Calculated properties

## the aqueous oxidation of the Si-Si bond of SiHF2-SiH3 (a cluster model of silicon) by H2O2 with HF, 3 further explicit waters, etchant at 1 mol/L, its parts already together, multistep oxidation
DLPNO-CCSD(T)/CBS//B3LYP-D4 plus ωB97M-V/SMD solvation results
remark: this method missed its lab check
effective activation Gibbs energy at 25 °C (maximum rise above the lowest preceding minimum, reactants included): 62.7 kJ/mol
log10 of the pseudo-first-order Eyring rate constant per bond in s⁻¹ at 25 °C and 1 mol/L preassociated etchant: 1.8

## aqueous Si–O cleavage reaction between NH2OH (reacting at its O site) and SiF3-OSiH3 (a molecular model of SiO2), 3 further explicit waters, etchant at 1 mol/L, associative path
ωB97M-V/C-PCM//B3LYP-D4 results
remark: this method missed its lab check
effective activation Gibbs energy at 25 °C (maximum rise above the lowest preceding minimum, reactants included): 42.0 kJ/mol
log₁₀(k_TST/s⁻¹) per bond (25 °C, [etchant] = 1 M): 5.4

## Ge–Si bond oxidation by aqueous H2O2/HF in the GeH3-SiH3 cluster model of SiGe, 3 further explicit waters, etchant at 1 mol/L, its parts already together, multistep oxidation
LC-ωPBE-D3(BJ)/SMD//B3LYP-D4 results
remark: this method missed its lab check; ωB97M-V's barriers for Ge and SiGe are far above those from measured etch rates
effective activation Gibbs energy at 25 °C (maximum rise above the lowest preceding minimum, reactants included): 145.0 kJ/mol
log10 of the pseudo-first-order Eyring rate constant per bond in s⁻¹ at 25 °C and 1 mol/L preassociated etchant: -12.6

## Si-N bond breaking by aqueous N(CH3)4⁺/OH⁻ etchant in the Si nitride model cluster Si(OH)2F-NHSiH3, 3 further explicit waters, etchant at 1 mol/L, its parts already together, associative path
r²SCAN-D4/SMD//B3LYP-D4 results
remark: this method missed its lab check; ωB97M-V's Si-N barriers are far below those from measured etch rates
effective activation Gibbs energy at 25 °C (maximum rise above the lowest preceding minimum, reactants included): 58.4 kJ/mol
log10 of the pseudo-first-order Eyring rate constant per bond in s⁻¹ at 25 °C and 1 mol/L preassociated etchant: 2.6

## aqueous-phase Si–N bond scission by F⁻/NH4⁺ in the SiN_x model cluster Si(NHSiH3)2(NH2)-NH2, 3 further explicit waters, etchant at 1 mol/L, its parts already together, associative path
LC-ωPBE-D3(BJ)/SMD//B3LYP-D4 results
remark: this method missed its lab check; ωB97M-V's Si-N barriers are far below those from measured etch rates
effective activation Gibbs energy at 25 °C (maximum rise above the lowest preceding minimum, reactants included): 44.9 kJ/mol
log10 of the pseudo-first-order Eyring rate constant per bond in s⁻¹ at 25 °C and 1 mol/L preassociated etchant: 4.9

## reaction in which H2O2 oxidizes the Si-Si bond of the silicon model cluster Si(OH)3-SiH2OH in water, 3 further explicit waters, etchant at 1 mol/L, an alternative to the lowest path found, multistep oxidation
DLPNO-CCSD(T)/CBS//B3LYP-D4 plus ωB97M-V/SMD solvation results
remark: this method missed its lab check
effective activation Gibbs energy at 25 °C (maximum rise above the lowest preceding minimum, reactants included): 100.1 kJ/mol

## the aqueous cleavage of the Si-N bond of Si(OH)3-NH2 (a cluster model of silicon nitride) by HF2⁻, no further explicit waters, etchant at 1 mol/L, associative path
PBE0-D3(BJ)/SMD//B3LYP-D4 results
remark: this method missed its lab check; with so few waters the barrier may be far off; ωB97M-V's Si-N barriers are far below those from measured etch rates
effective activation Gibbs energy at 25 °C (maximum rise above the lowest preceding minimum, reactants included): 60.2 kJ/mol
log₁₀(k_TST/s⁻¹) per bond (25 °C, [etchant] = 1 M): 2.3

## the aqueous cleavage of the Ti-O bond of TiF3-OSi(OH)3 (a cluster model of a silicate of Ti) by H2O2 (keeping its O-O bond), 3 further explicit waters, etchant at 1 mol/L, an alternative to the lowest path found, a path on which the metal first binds the new group
r²SCAN-D4/SMD//B3LYP-D4 results
remark: this method missed its lab check; the metal has fewer neighbors than in many solids, so may react far more easily than its film; the metal may hold too few waters; ωB97M-V's barriers on metals are below measured ones; forms with a further bridge, which can be much lower, were left out
effective activation Gibbs energy at 25 °C (maximum rise above the lowest preceding minimum, reactants included): 28.1 kJ/mol

## Si–N bond-breaking reaction between H2F3⁻ and a cluster mimicking silicon nitride (Si(NH2)2(OH)-N(SiH3)2) under aqueous conditions, 3 further explicit waters, etchant at 1 mol/L, associative path
PBE0-D3(BJ)/SMD//B3LYP-D4 results
remark: this method missed its lab check; probably overstates the barrier, as another protonated group would leave first; ωB97M-V's Si-N barriers are far below those from measured etch rates
effective activation Gibbs energy at 25 °C (maximum rise above the lowest preceding minimum, reactants included): 76.9 kJ/mol
log₁₀(k_TST/s⁻¹) per bond (25 °C, [etchant] = 1 M): -0.7

## solution-phase (water) cleavage of the Si–C bond in the SiC or SiCO model cluster Si(OH)F2–CH2SiH3 by two HF, 3 further explicit waters, etchant at 1 mol/L, its parts already together, an alternative to the lowest path found, associative path
DLPNO-CCSD(T)/CBS//B3LYP-D4 plus ωB97M-V/SMD solvation results
remark: this method missed its lab check
effective activation Gibbs energy at 25 °C (maximum rise above the lowest preceding minimum, reactants included): 158.7 kJ/mol

## cleavage of the Sc–O bond by H2O2 (O–O bond retained) in water for the Sc(OH)2(H2O)-OSc(OH)2(H2O) cluster model of Sc2O3, 3 further explicit waters, etchant at 1 mol/L, a path on which the metal first binds the new group
ωB97M-V/C-PCM//B3LYP-D4 results
remark: this method missed its lab check; the metal has fewer neighbors than in many solids, so may react far more easily than its film; the metal may hold too few waters; ωB97M-V's barriers on metals are below measured ones; forms with a further bridge, which can be much lower, were left out
overall free-energy barrier ΔG‡ (25 °C, largest climb from the reactants or any earlier minimum, even an off-pathway one): 42.4 kJ/mol
log₁₀(k_TST/s⁻¹) per bond (25 °C, [etchant] = 1 M): 5.4

## aqueous scission of the Si-Si bond in SiF2-Si by water, assisted by H3PO4, on the edge of a 10-atom silicon cage terminated with H, a cluster model of Si (100), 3 further explicit waters, etchant at 1 mol/L, an alternative to the lowest path found, associative path
PBE0-D3(BJ)/SMD//B3LYP-D4 results
remark: this method missed its lab check
effective activation Gibbs energy at 25 °C (maximum rise above the lowest preceding minimum, reactants included): 80.6 kJ/mol

## aqueous GeH(SiH3)2-OH + H3PO4 reaction (Ge–O cleavage, SiGe cluster model), 3 further explicit waters, etchant at 1 mol/L, an alternative to the lowest path found, associative path
ωB97M-V/SMD//B3LYP-D4 results
remark: this method missed its lab check
effective activation Gibbs energy at 25 °C (maximum rise above the lowest preceding minimum, reactants included): 51.7 kJ/mol

## oxidation by aqueous H2O2 of the Ge–H bond in SiGe modeled as a Ge(GeH3)(SiH3)2–H cluster, 3 further explicit waters, etchant at 1 mol/L, one-step oxidation
r²SCAN-D4/SMD//B3LYP-D4 results
remark: this method missed its lab check; B3LYP-D4 and ωB97M-V disagree, so the saddle may be misplaced; ωB97M-V's barriers for Ge and SiGe are far above those from measured etch rates
effective activation Gibbs energy at 25 °C (maximum rise above the lowest preceding minimum, reactants included): 85.2 kJ/mol
log₁₀(k_TST/s⁻¹) per bond (25 °C, [etchant] = 1 M): -2.1

## the aqueous cleavage of the Ge-Si bond of GeH2(SiH3)-SiH3 (a cluster model of SiGe) by F⁻, 1 further explicit water, etchant at 1 mol/L, direct path with no adduct
ωB97M-V/C-PCM//B3LYP-D4 results
remark: this method missed its lab check; with so few waters the barrier may be far off; ωB97M-V's barriers for Ge and SiGe are far above those from measured etch rates
effective activation Gibbs energy at 25 °C (maximum rise above the lowest preceding minimum, reactants included): 128.9 kJ/mol
log₁₀(k_TST/s⁻¹) per bond (25 °C, [etchant] = 1 M): -9.8

## the aqueous cleavage of the Si-C bond of SiF3-CH2F (a cluster model of a low-k film, as made or after a plasma) by water, 3 further explicit waters, in pure water, associative path
r²SCAN-D4/SMD//B3LYP-D4 results
remark: this method missed its lab check
effective activation Gibbs energy at 25 °C (maximum rise above the lowest preceding minimum, reactants included): 113.2 kJ/mol
log10 of the Eyring rate constant per bond (s⁻¹) in pure water at 25 °C: -7.0

## wet-chemical oxidation of silicon by an aqueous HCl/H2O2 mixture as modeled at the Si-Si bond of the SiH(SiH3)F-SiH3 cluster, 3 further explicit waters, etchant at 1 mol/L, its parts already together, multistep oxidation
DLPNO-CCSD(T)/CBS//B3LYP-D4 plus ωB97M-V/SMD solvation results
remark: this method missed its lab check
effective activation Gibbs energy at 25 °C (maximum rise above the lowest preceding minimum, reactants included): 99.6 kJ/mol
log10 of the pseudo-first-order Eyring rate constant per bond in s⁻¹ at 25 °C and 1 mol/L preassociated etchant: -4.7

## aqueous TaO(OH)2-OTaO(OH)2 + HCl reaction (Ta–O cleavage, Ta2O5 cluster model), 3 further explicit waters, etchant at 1 mol/L, its parts already together, a path on which the metal first binds the new group
LC-ωPBE-D3(BJ)/SMD//B3LYP-D4 results
remark: this method missed its lab check; rough, as its top isn't a saddle; the metal has fewer neighbors than in many solids, so may react far more easily than its film; the metal may hold too few waters; ωB97M-V's barriers on metals are below measured ones; forms with a further bridge, which can be much lower, were left out
overall free-energy barrier ΔG‡ (25 °C, largest climb from the reactants or any earlier minimum, even an off-pathway one): 66.1 kJ/mol
log10 of the pseudo-first-order Eyring rate constant per bond in s⁻¹ at 25 °C and 1 mol/L preassociated etchant: 1.2

## aqueous GaF2(H2O)-NHGa(OH)2(H2O) + HCl reaction (Ga–N cleavage, GaN cluster model), 3 further explicit waters, etchant at 1 mol/L, its parts already together, a path on which the metal first binds the new group
r²SCAN-D4/SMD//B3LYP-D4 results
remark: this method missed its lab check; the metal has fewer neighbors than in many solids, so may react far more easily than its film; the metal may hold too few waters; ωB97M-V's barriers on metals are below measured ones; forms with a further bridge, which can be much lower, were left out
effective activation Gibbs energy at 25 °C (maximum rise above the lowest preceding minimum, reactants included): 57.7 kJ/mol
log10 of the pseudo-first-order Eyring rate constant per bond in s⁻¹ at 25 °C and 1 mol/L preassociated etchant: 2.7

## Ge–Si bond cleavage in GeH2(SiH3)-SiH3 (a cluster model of SiGe) by HF2⁻ in aqueous solution, 1 further explicit water, etchant at 1 mol/L, direct path with no adduct
ωB97M-V/SMD//B3LYP-D4 results
remark: this method missed its lab check; with so few waters the barrier may be far off; ωB97M-V's barriers for Ge and SiGe are far above those from measured etch rates
effective activation Gibbs energy at 25 °C (maximum rise above the lowest preceding minimum, reactants included): 154.4 kJ/mol
log₁₀(k_TST/s⁻¹) per bond (25 °C, [etchant] = 1 M): -14.3
common logarithm of the per-bond second-order rate constant k2 in L mol⁻¹ s⁻¹ (Eyring theory, 25 °C, infinite dilution): -14.3

## Si–Ge bond cleavage in Si(OH)F2-GeH3 (a cluster model of SiGe) by HF2⁻ in aqueous solution, 3 further explicit waters, etchant at 1 mol/L, associative path
ωB97M-V/SMD//B3LYP-D4 results
remark: this method missed its lab check; ωB97M-V's barriers for Ge and SiGe are far above those from measured etch rates
effective activation Gibbs energy at 25 °C (maximum rise above the lowest preceding minimum, reactants included): 42.8 kJ/mol
log₁₀(k_TST/s⁻¹) per bond (25 °C, [etchant] = 1 M): 5.3

## aqueous oxidation of the Si-H bond of Si(OSiH3)(SiH3)2-H (a cluster model of silicon's native oxide) by peracetic acid with HF, 3 further explicit waters, etchant at 1 mol/L, its parts already together, multistep oxidation
ωB97M-V/SMD//B3LYP-D4 results
remark: this method missed its lab check
effective activation Gibbs energy at 25 °C (maximum rise above the lowest preceding minimum, reactants included): 109.5 kJ/mol
log10 of the pseudo-first-order Eyring rate constant per bond in s⁻¹ at 25 °C and 1 mol/L preassociated etchant: -6.4

## water attack on cluster-modeled GeO2 (Ge(OH)3-OGe(OH)3) with Ge-O bond rupture in aqueous solution, 2 further explicit waters, in pure water, an alternative to the lowest path found, associative path
r²SCAN-D4/SMD//B3LYP-D4 results
remark: this method missed its lab check
effective activation Gibbs energy at 25 °C (maximum rise above the lowest preceding minimum, reactants included): 44.4 kJ/mol

## Si–N bond-breaking reaction between NH2O⁻ and a cluster mimicking silicon nitride (SiF3-N(SiH3)2) under aqueous conditions, 3 further explicit waters, etchant at 1 mol/L, associative path
PBE0-D3(BJ)/SMD//B3LYP-D4 results
remark: this method missed its lab check; ωB97M-V's Si-N barriers are far below those from measured etch rates
effective activation Gibbs energy at 25 °C (maximum rise above the lowest preceding minimum, reactants included): 50.4 kJ/mol
log₁₀(k_TST/s⁻¹) per bond (25 °C, [etchant] = 1 M): 4.0

## aqueous oxidation of the Si-H bond of an edge Si(OH)-H group on an H-capped ten-atom silicon cage modelling the Si(100) face, by H2O2 with HCl, 3 further explicit waters, etchant at 1 mol/L, its parts already together, multistep oxidation
PBE0-D3(BJ)/SMD//B3LYP-D4 results
remark: this method missed its lab check
effective activation Gibbs energy at 25 °C (maximum rise above the lowest preceding minimum, reactants included): 100.3 kJ/mol
log10 of the pseudo-first-order Eyring rate constant per bond in s⁻¹ at 25 °C and 1 mol/L preassociated etchant: -4.8

## Si-N bond scission by aqueous HF in Si(NH2)3-NH2 (a model cluster for Si3N4), 2 further explicit waters, etchant at 1 mol/L, associative path
PBE0-D3(BJ)/SMD//B3LYP-D4 results
remark: this method missed its lab check; ωB97M-V's Si-N barriers are far below those from measured etch rates
effective activation Gibbs energy at 25 °C (maximum rise above the lowest preceding minimum, reactants included): 18.8 kJ/mol
log₁₀(k_TST/s⁻¹) per bond (25 °C, [etchant] = 1 M): 9.5

## hydrated F⁻ and NH4⁺ cleaving the Ge-Ge bond of GeH(GeH3)2-GeH3, a cluster model of Ge, 3 further explicit waters, etchant at 1 mol/L, its parts already together, an alternative to the lowest path found, direct path with no adduct
ωB97M-V/C-PCM//B3LYP-D4 results
remark: this method missed its lab check; a structure keeps a stray imaginary mode; ωB97M-V's barriers for Ge and SiGe are far above those from measured etch rates
effective activation Gibbs energy at 25 °C (maximum rise above the lowest preceding minimum, reactants included): 158.0 kJ/mol

## Si–Si oxidation reaction between the ClO⁻ anion and the SiH(SiH3)(OH)–SiH3 molecular cluster model of silicon in water, 3 further explicit waters, etchant at 1 mol/L, one-step oxidation
LC-ωPBE-D3(BJ)/SMD//B3LYP-D4 results
remark: this method missed its lab check; only the oxidant's O transfer was searched, and its Cl transfer may be much faster
effective activation Gibbs energy at 25 °C (maximum rise above the lowest preceding minimum, reactants included): 45.3 kJ/mol
log₁₀(k_TST/s⁻¹) per bond (25 °C, [etchant] = 1 M): 4.9

## Ge–Si bond oxidation by aqueous H2O2/HF in the Ge(OH)3-SiH3 cluster model of SiGe, 3 further explicit waters, etchant at 1 mol/L, its parts already together, an alternative to the lowest path found, multistep oxidation
LC-ωPBE-D3(BJ)/SMD//B3LYP-D4 results
remark: this method missed its lab check; rough, as a constrained structure stands in for a saddle; ωB97M-V's barriers for Ge and SiGe are far above those from measured etch rates
effective activation Gibbs energy at 25 °C (maximum rise above the lowest preceding minimum, reactants included): 105.0 kJ/mol

## Ge–Si bond cleavage in Ge(SiH3)2(OH)-SiH3 (a cluster model of SiGe) by NH2O⁻ in aqueous solution, 3 further explicit waters, etchant at 1 mol/L, an alternative to the lowest path found, direct path with no adduct
ωB97M-V/C-PCM//B3LYP-D4 results
remark: this method missed its lab check; ωB97M-V's barriers for Ge and SiGe are far above those from measured etch rates
effective activation Gibbs energy at 25 °C (maximum rise above the lowest preceding minimum, reactants included): 80.9 kJ/mol

## hydrated F⁻ and NH4⁺ cleaving the Ge-Ge bond of GeH2(OH)-GeH3, a cluster model of Ge, 3 further explicit waters, etchant at 1 mol/L, its parts already together, associative path
PBE0-D3(BJ)/SMD//B3LYP-D4 results
remark: this method missed its lab check; ωB97M-V's barriers for Ge and SiGe are far above those from measured etch rates
effective activation Gibbs energy at 25 °C (maximum rise above the lowest preceding minimum, reactants included): 120.0 kJ/mol
log10 of the pseudo-first-order Eyring rate constant per bond in s⁻¹ at 25 °C and 1 mol/L preassociated etchant: -8.2

## aqueous Al(OH)2(H2O)-NHAl(OH)2(H2O) + HCl reaction (Al–N cleavage, AlN cluster model), 3 further explicit waters, etchant at 1 mol/L, its parts already together, direct path with no adduct
PBE0-D3(BJ)/SMD//B3LYP-D4 results
remark: this method missed its lab check; the metal has fewer neighbors than in many solids, so may react far more easily than its film; the metal may hold too few waters; ωB97M-V's barriers on metals are below measured ones; forms with a further bridge, which can be much lower, were left out
effective activation Gibbs energy at 25 °C (maximum rise above the lowest preceding minimum, reactants included): 58.5 kJ/mol
log10 of the pseudo-first-order Eyring rate constant per bond in s⁻¹ at 25 °C and 1 mol/L preassociated etchant: 2.5